First-principles data

With ωB97M-V without VV10//ωB97X-D3(BJ), we obtain for gaseous Mo(acac)3 (name: tris(acetylacetonato)molybdenum) a dipole moment of 0.03 D.

Calculations on an O atom (bonded to 4 In at 2.17 to 2.46 Å) in amorphous form of In2O3 (pristine structure from quench run 7) with LAK on r2SCAN geometries (remark: such values missed their lab check; a learned potential made the glass) yield a quadrupole coupling C_Q of ¹⁷O of 3.12 MHz.

Calculations on a Zn atom (bonded to 3 O; to 4 O without the defect; 2.41 Å from the defect) at an O vacancy holding one H (charge +1; as H on metal; the missing O was bonded to 2 Ga and 2 Zn; nearest metals Ga at 1.8 Å, Ga at 2.1 Å, Zn at 2.4 Å, Zn at 2.4 Å and Zn at 3.5 Å) in amorphous oxide of Ga and Zn in the atomic ratio 1:1 with LAK on r2SCAN geometries (remark: such values missed their lab check; a learned potential made the glass) yield a quadrupole coupling C_Q of ⁶⁷Zn of 54.1 MHz.

With transition-state theory on HSE06-D3(BJ)//r2SCAN+rVV10, we obtain for the reaction C2H4(g) → C2H4* (addition to dangling bonds; one C atom bonds to the bare site) at a bare C atom on otherwise hydrogen-terminated diamond(110) (neighbouring C atom carrying H, lateral cell area 1.07 nm²) (remark: r2SCAN+rVV10 missed its lab check on barriers) a log10 of the rate of crossing the barrier in s⁻¹ (from the gas at 1 Torr, per free site, 700 °C) of -0.4, a log10 of the rate of crossing the barrier in s⁻¹ (from the gas at 1 Torr, per free site, 900 °C) of 0.1 and a log10 of the rate of crossing the barrier in s⁻¹ (from the gas at 1 Torr, per free site, 1100 °C) of 0.5.

With TASK on r2SCAN+rVV10 geometries, we obtain for a wurtzite Al0.67Sc0.33N(0001) film sandwiched between two Mo(110) electrodes under short-circuit boundary conditions (8 cation planes thick, ordered alloy with zigzag chains of the rarer cation, bcc Mo strained to fit the film, single domain, with 1/3 O added for each outermost cation at its top interface, at the top electrode) (remark: the same calculation in r2SCAN+rVV10 missed its lab check; an interface reacted; includes any change in the interface's bonding) a change in the electron barrier on polarization switching (pointing away from the electrode minus toward it) of 0.20 eV.

Calculations on gaseous CoCp(CO)(N2) (name: carbonyl(cyclopentadienyl)(dinitrogen)cobalt) with B2GP-PLYP-D3(BJ)//ωB97X-D3(BJ) (remark: not checked against measurements; spin-contaminated) yield an anion vertical detachment energy (the anion is in loosely held pieces) of 1.09 eV.

Calculations on Cu substituting for B in c-boron nitride (net spin 3 μB at charge +1 and 2 μB at charge 0) with DFT-HSE06 (remark: such energies were too low in their lab check) yield a vertical emission energy if radiative (electron capture at charge +1) of 4.71 eV, a vertical photoionization energy (electron release from charge 0) of 5.47 eV, a vertical emission energy if radiative (hole capture at charge 0) of 0.32 eV and a vertical photoionization energy (hole release from charge +1) of 1.08 eV.

With DFT-HSE06, we obtain for substitutional Cu on the Dy site in cubic dysprosia (Dy₂O₃) (Ia3̄, No. 206) (substitutional 8a site bonded to 6 O, mean bond length at the site 2.28 Å, atoms exchanged with the pure elemental phases) (remark: the guest's 4f shell is frozen; not checked against measurements) a formation energy with Fermi level at valence band top (charge -2) of 14.77 eV.

With PBEsol on HSE06 geometries, we obtain for the (Va(Al)–Ga(Al)) defect complex in wurtzite AlN (charge -2, spin 1/2, about Cs symmetry, nucleus: Al with 4 N at 1.80 to 1.93 Å, 3.8 Å from the atom with the most spin, mean of 2 alike) (remark: the isotropic part lacks core polarization) an isotropic ²⁷Al hyperfine coupling a of -3.20 MHz and an axial ²⁷Al hyperfine coupling b (A∥ = a + 2b) of 0.22 MHz.

Calculations on the reaction SiH3Cl* → SiH3* + Cl* on Si-terminated tetragonal WSi2(112) precovered with 12.9 O per nm² (1.24 nm² cell) with harmonic transition-state theory on RPBE//rev-vdW-DF2 (remark: the surface itself rearranges; it may split as it lands; may include a further rebuilding of the surface; the reactant is unbound in this method, so this means little) yield a log10 of the forward rate constant in s⁻¹ (200 °C) of -8.6, a log10 of the forward rate constant in s⁻¹ (300 °C) of -5.0 and a log10 of the forward rate constant in s⁻¹ (400 °C) of -2.5.

With optB88-vdW//rev-vdW-DF2, we obtain for CH3CH(CH3)OH on the (0001) surface of ruthenium precovered with 11.8 fluorine atoms per nm² (supercell area of 1.02 nm²) (remark: the same calculation in rev-vdW-DF2 missed its lab check on clean surfaces) an adsorption energy (negative if bound) of -1.68 eV and a change in adsorption energy from the clean surface (positive if weaker) of -0.72 eV.

Calculations on the gas-phase ligand exchange BH(CH3)2 + SiH4 → BH2CH3 + SiH3CH3 with transition-state theory with Eckart tunneling on ωB97M-V//ωB97X-D3(BJ) (remark: not checked against measurements) yield a log10 of the reaction probability per collision (100 °C, high-pressure limit) of -18.7, a log10 of the reaction probability per collision (200 °C, high-pressure limit) of -15.8, a log10 of the reaction probability per collision (300 °C, high-pressure limit) of -13.8 and a log10 of the reaction probability per collision (400 °C, high-pressure limit) of -12.5.

Calculations on gaseous Al(vinyl)3 (name: trivinylaluminium) with binary-encounter-Bethe (BEB) theory on G0W0 levels//ωB97X-D3(BJ) (remark: this method missed its lab check) yield a peak total electron-impact ionization cross section of 19.1 Å².

Calculations on GB diffusion of Li in the Σ5 (310)[001] symmetric tilt GB of fcc Rh with DFT-PBEsol (remark: the same calculation in r2SCAN missed its lab check; may depend on the cell's width) yield an activation energy including any defect formation (along [001]) of 2.02 eV, an activation energy including any defect formation (along [1-30]) of 1.60 eV, an activation energy in the easiest direction minus the bulk's of -2.18 eV and an activation energy in the easiest direction minus the bulk's, plus the segregation energy of -2.52 eV.

Calculations on CH3CH(CH)N* → CH3C(CH)N* + H* on Co/Si-terminated CoSi2(110) with optB88-vdW//rev-vdW-DF2 (remark: the same calculation in rev-vdW-DF2 missed its lab check) yield an activation barrier from the adsorbed reactant of 0.80 eV.

With RPBE-D3//r2SCAN+rVV10, we obtain for Si2H6 adsorbed on bare hexagonal La2O3(0001) (coverage 0.83 per nm², intact) (remark: not checked against measurements; at best metastable, as a reacted form is lower in r2SCAN+rVV10) an adsorption energy (negative if bound) of -0.28 eV.